Simulation summary

compound & symmetry & system & functional & remark & result \\
\hline
cubic Y$_2$O$_3$ & - & Sc$_\text{Y}$ defect, most favourable atomic arrangement for each defect charge & HSEsol & not checked against measurements & charge-state +1 relaxation volume, Fermi level pinned to the valence band edge -6.3 Å^3; relaxation volume (charge state +1, electron reservoir at the CBM) -2.0 Å^3 \\
wurtzite AlN & - & Zr$_\text{Al}$–Ge$_\text{Al}$ complex, most favourable atomic arrangement for each defect charge & DD-r2SCAN & the pair may not be bound; not checked against measurements & charge-state +2 relaxation volume, Fermi level pinned to the valence band edge 9.3 Å^3; relaxation volume (charge state +2, electron reservoir at the CBM) 23.4 Å^3; dE_f/dε_∥ ((001) biaxial strain, tension positive, charge state +2, E$_F$ = E$_{VBM}$) -48 meV/%; strain derivative of the defect formation energy for uniaxial stress along [100] (tensile strain positive), charge state +2, E$_F$ at the VBM, minimum over defect orientations -29 meV/%; upper limit over orientations of the formation energy vs. tensile strain slope, uniaxial stress along [100], charge +2, Fermi energy at the valence band edge -11 meV/% \\
zinc-blende InP & - & Nb$_\text{In}$ defect, most favourable atomic arrangement for each defect charge & DFT-HSE06 & - & charge-state +2 relaxation volume, Fermi level pinned to the valence band edge 0.6 Å^3; relaxation volume (charge state +2, electron reservoir at the CBM) 28.9 Å^3; dE_f/dε_∥ ((001) biaxial strain, tension positive, charge state +2, E$_F$ = E$_{VBM}$) -2 meV/%; strain derivative of the defect formation energy under uniaxial tension along [110], charge state +2, Fermi level at the VBM -1 meV/% \\
Ru & P6$_3$/mmc & S–vacancy complex, S at a site neighboring 9 Ru & DFT-r2SCAN & rough, from a coarse k-mesh & defect relaxation volume 1.7 Å^3 \\
HfSiO4 & I41/amd & interstitial Au, in the lowest form on its migration path & DFT-PBEsol & a rival form or path lies close; not checked against measurements & charge-state -1 relaxation volume, Fermi level pinned to the valence band edge 13.8 Å^3; relaxation volume (charge state -1, electron reservoir at the CBM) 10.2 Å^3 \\
3C-GaP & - & Nb$_\text{Ga}$ defect, most favourable atomic arrangement for each defect charge & DD-r2SCAN & the spin is unsure; not checked against measurements & charge-state -1 relaxation volume, Fermi level pinned to the valence band edge 6.7 Å^3; relaxation volume (charge state -1, electron reservoir at the CBM) 9.5 Å^3; min. slope of formation energy vs. (001) biaxial tensile strain across orientational variants of the defect, q = -1, E$_F$ = VBM -59 meV/%; upper bound over defect orientations of the formation energy change per unit tensile biaxial strain in the (001) plane, charge -1, Fermi level at VBM -12 meV/%; strain derivative of the defect formation energy for uniaxial stress along [110] (tensile strain positive), charge state -1, E$_F$ at the VBM, minimum over defect orientations -29 meV/%; upper limit over orientations of the formation energy vs. tensile strain slope, uniaxial stress along [110], charge -1, Fermi energy at the valence band edge -6 meV/% \\
monoclinic ZrO$_2$ & P2$_1$/c & Si$_\text{Zr}$–C$_\text{O}$ complex, most favourable atomic arrangement for each defect charge & DD-r2SCAN & not checked against measurements & charge-state +2 relaxation volume, Fermi level pinned to the valence band edge -3.2 Å^3; relaxation volume (charge state +2, electron reservoir at the CBM) -2.6 Å^3; dE_f/dε_∥ ((001) biaxial strain, tension positive, charge state +2, E$_F$ = E$_{VBM}$) -27 meV/%; strain derivative of the defect formation energy under uniaxial tension along [100], charge state +2, Fermi level at the VBM -38 meV/% \\
4H-SiC & P6$_3$mc & Si$_\text{C}$–C$_\text{Si}$ complex, most favourable atomic arrangement for each defect charge & DFT-r2SCAN & not checked against measurements & defect relaxation volume for q = 0 4.9 Å^3; rate of change of formation energy with (001) in-plane biaxial tensile strain at charge 0 -123 meV/%; strain derivative of the defect formation energy for uniaxial stress along [100] (tensile strain positive), charge state 0, minimum over defect orientations -52 meV/%; highest slope of formation energy vs. tensile strain among defect orientations, uniaxial stress along [100], charge 0 -45 meV/% \\
α-Al$_2$O$_3$ & - & Ta$_\text{i}$ defect, most favourable atomic arrangement for each defect charge & DFT-r2SCAN & not checked against measurements & charge-state +1 relaxation volume, Fermi level pinned to the valence band edge 23.3 Å^3; relaxation volume (charge state +1, electron reservoir at the CBM) 31.2 Å^3 \\
rhombohedral perovskite LaAlO$_3$ & - & Ag$_\text{i}$ defect, in the lowest-energy configuration along its migration path & DFT-r2SCAN & rough, as the host's stress is far from linear; depends on the cell's size; not checked against measurements & charge-state +2 relaxation volume, Fermi level pinned to the valence band edge 23.8 Å^3; relaxation volume (charge state +2, electron reservoir at the CBM) 21.9 Å^3 \\
cubic GaAs & - & S$_\text{As}$–Ga$_\text{As}$ complex, most favourable atomic arrangement for each defect charge & DD-r2SCAN & - & defect relaxation volume for q = 0 1.5 Å^3; minimum dE_f/dε over defect orientations for biaxial tensile strain in the (001) plane, charge state 0 -21 meV/%; max. slope of formation energy vs. (001) biaxial tensile strain across orientational variants of the defect, charge 0 2 meV/%; strain derivative of the defect formation energy for uniaxial stress along [110] (tensile strain positive), charge state 0, minimum over defect orientations -29 meV/%; highest slope of formation energy vs. tensile strain among defect orientations, uniaxial stress along [110], charge 0 20 meV/% \\
cubic BAs & F-43m & interstitial Co, in the lowest form on its migration path & DFT-r2SCAN & not checked against measurements & defect relaxation volume for q = 0 7.9 Å^3 \\
Cu2O & Pn-3m & interstitial K, in the lowest form on its migration path & DFT-HSE06 & a rival form or path lies close; not checked against measurements & charge-state +1 relaxation volume, Fermi level pinned to the valence band edge 24.7 Å^3; relaxation volume (charge state +1, electron reservoir at the CBM) 28.5 Å^3 \\
RuTi & Pm-3m & O$_\text{i}$ defect, ground-state configuration, O adjacent to 2 Ru and 4 Ti & DFT-r2SCAN & rough, from a coarse k-mesh & defect relaxation volume 9.0 Å^3 \\
cubic AlAs & - & Cu$_\text{Al}$ defect, most favourable atomic arrangement for each defect charge & DFT-HSE06 & not checked against measurements & charge-state -2 relaxation volume, Fermi level pinned to the valence band edge -1.2 Å^3; relaxation volume (charge state -2, electron reservoir at the CBM) 5.7 Å^3; dE_f/dε_∥ ((001) biaxial strain, tension positive, charge state -2, E$_F$ = E$_{VBM}$) 6 meV/%; strain derivative of the defect formation energy under uniaxial tension along [110], charge state -2, Fermi level at the VBM 3 meV/% \\
diamond cubic Si & Fd-3m & N on Si's site next to Pt on Si's site, in its lowest form at each charge & DD-r2SCAN & - & charge-state +1 relaxation volume, Fermi level pinned to the valence band edge -27.2 Å^3; relaxation volume (charge state +1, electron reservoir at the CBM) -30.0 Å^3; dE_f/dε_∥ ((001) biaxial strain, tension positive, charge state +1, E$_F$ = E$_{VBM}$) 213 meV/%; strain derivative of the defect formation energy for uniaxial stress along [110] (tensile strain positive), charge state +1, E$_F$ at the VBM, minimum over defect orientations 19 meV/%; upper limit over orientations of the formation energy vs. tensile strain slope, uniaxial stress along [110], charge +1, Fermi energy at the valence band edge 180 meV/% \\
TiAl & P4/mmm & He$_\text{i}$ defect, ground-state configuration, He adjacent to 1 Ti and 4 Al & DFT-r2SCAN & run without spin, though r2SCAN would give the crystal moments; rough, from a coarse k-mesh & defect relaxation volume 8.5 Å^3 \\
WC-type TaN & - & V$_\text{Ta}$–W$_\text{Ta}$ complex, in the lowest-energy configuration along its migration path & RPBE & a rival form or path lies close; not checked against measurements & defect relaxation volume -5.4 Å^3 \\
monoclinic HfO$_2$ & P2$_1$/c & Sc$_\text{Hf}$–C$_\text{O}$ complex, most favourable atomic arrangement for each defect charge & DFT-HSE06 & the spin is unsure; not checked against measurements & charge-state +1 relaxation volume, Fermi level pinned to the valence band edge 0.3 Å^3; relaxation volume (charge state +1, electron reservoir at the CBM) 0.3 Å^3 \\
cubic diamond (C) & - & Al$_\text{C}$–Al$_\text{C}$ complex, most favourable atomic arrangement for each defect charge & DD-r2SCAN & the pair may not be bound & charge-state -1 relaxation volume, Fermi level pinned to the valence band edge 17.8 Å^3; relaxation volume (charge state -1, electron reservoir at the CBM) 16.9 Å^3; min. slope of formation energy vs. (001) biaxial tensile strain across orientational variants of the defect, q = -1, E$_F$ = VBM -986 meV/%; upper bound over defect orientations of the formation energy change per unit tensile biaxial strain in the (001) plane, charge -1, Fermi level at VBM -820 meV/%; strain derivative of the defect formation energy for uniaxial stress along [110] (tensile strain positive), charge state -1, E$_F$ at the VBM, minimum over defect orientations -510 meV/%; upper limit over orientations of the formation energy vs. tensile strain slope, uniaxial stress along [110], charge -1, Fermi energy at the valence band edge -302 meV/% \\
zircon-type ZrSiO$_4$ & - & H$_\text{i}$–P$_\text{Si}$ complex, most favourable atomic arrangement for each defect charge & DD-r2SCAN & not checked against measurements & defect relaxation volume for q = 0 0.0 Å^3; rate of change of formation energy with (001) in-plane biaxial tensile strain at charge 0 13 meV/%; strain derivative of the defect formation energy for uniaxial stress along [100] (tensile strain positive), charge state 0, minimum over defect orientations -3 meV/%; highest slope of formation energy vs. tensile strain among defect orientations, uniaxial stress along [100], charge 0 16 meV/% \\
tetragonal rutile SnO$_2$ & - & In$_\text{Sn}$–In$_\text{Sn}$ complex, most favourable atomic arrangement for each defect charge & DFT-HSE06 & the pair may not be bound; not checked against measurements & charge-state -2 relaxation volume, Fermi level pinned to the valence band edge 10.2 Å^3; relaxation volume (charge state -2, electron reservoir at the CBM) -7.4 Å^3; dE_f/dε_∥ ((001) biaxial strain, tension positive, charge state -2, E$_F$ = E$_{VBM}$) -149 meV/%; strain derivative of the defect formation energy under uniaxial tension along [100], charge state -2, Fermi level at the VBM -31 meV/% \\
alpha-GaN & - & V$_\text{Ga}$–F$_\text{N}$ complex, most favourable atomic arrangement for each defect charge & DD-r2SCAN & not checked against measurements & defect relaxation volume for q = 0 4.4 Å^3; rate of change of formation energy with (001) in-plane biaxial tensile strain at charge 0 -87 meV/%; strain derivative of the defect formation energy for uniaxial stress along [100] (tensile strain positive), charge state 0, minimum over defect orientations -41 meV/%; highest slope of formation energy vs. tensile strain among defect orientations, uniaxial stress along [100], charge 0 -11 meV/% \\
Al$_2$Lu & Fd-3m & V$_\text{Lu}$–N$_\text{i}$ complex & DFT-r2SCAN & - & relaxation volume V$_{rel}$ calculated with a supercell of 192 lattice sites 4.3 Å^3; shortest defect–Al distance 1.89 Å; distance from the N defect atom to the center of the vacant site 1.85 Å \\
Ta$_2$AlC & P6$_3$/mmc & F$_\text{i}$ defect, ground-state configuration, F adjacent to 3 Al and 2 Ta & DFT-r2SCAN & rough, from a coarse k-mesh & defect relaxation volume 4.1 Å^3 \\
sinoite (Si$_2$N$_2$O) & - & V$_\text{N}$–B$_\text{Si}$ complex, most favourable atomic arrangement for each defect charge & DFT-HSE06 & not checked against measurements & defect relaxation volume for q = 0 -10.9 Å^3; rate of change of formation energy with (001) in-plane biaxial tensile strain at charge 0 111 meV/%; strain coefficient of the formation energy for uniaxial stress along [100], tension positive, charge state q = 0 46 meV/% \\
zinc-blende CdTe & F-43m & interstitial B, in the lowest form on its migration path & DFT-r2SCAN & not checked against measurements & charge-state +3 relaxation volume, Fermi level pinned to the valence band edge 62.2 Å^3; relaxation volume (charge state +3, electron reservoir at the CBM) 100.5 Å^3 \\
Nb$_3$Al & Pm-3n & Cl at a vacancy of Nb near Nb on Al's site & DFT-r2SCAN & the lattice has imaginary phonons in one or more functionals; may depend on the cell's size & relaxation volume V$_{rel}$ calculated with a supercell of 216 lattice sites 5.8 Å^3; shortest defect–Nb distance 2.54 Å; QTAIM charge of the Cl defect atom -0.97 e \\
ordered Hf$_{0.5}$Zr$_{0.5}$O$_2$ & Pc & Y$_\text{Hf}$–C$_\text{O}$ complex, ordered alloy, ground-state structure in each charge state & DD-r2SCAN & the pair may not be bound; not checked against measurements & charge-state -2 relaxation volume, Fermi level pinned to the valence band edge 13.9 Å^3; relaxation volume (charge state -2, electron reservoir at the CBM) 9.6 Å^3 \\
beta-Si$_3$N$_4$ & - & P$_\text{Si}$–Mg$_\text{Si}$ complex, most favourable atomic arrangement for each defect charge & DD-r2SCAN & not checked against measurements & defect relaxation volume for q = 0 6.3 Å^3 \\
TiSi$_2$ & Cmcm & bound Ar–vacancy pair, with the vacancy on the Si site,, lowest-energy Si site, Ar coordinated by 4 Ti and 8 Si & DFT-r2SCAN & rough, from a coarse k-mesh & defect relaxation volume 14.9 Å^3 \\
alpha-quartz SiO$_2$ & P3$_2$21 & O$_\text{i}$–Sn$_\text{Si}$ complex, most favourable atomic arrangement for each defect charge & DFT-r2SCAN & not checked against measurements & charge-state +2 relaxation volume, Fermi level pinned to the valence band edge 17.1 Å^3; relaxation volume (charge state +2, electron reservoir at the CBM) 46.9 Å^3 \\